Simulation summary

Σ17 (530)[001] symmetric tilt boundary of a diamond-cubic germanium bicrystal / r2SCAN (remark: not checked against measurements) / ideal fracture energy referenced to plain, relaxed crystal surfaces: 1.80 J/m2 / Griffith work of fracture of the perfect crystal on the boundary planes: 2.35 J/m2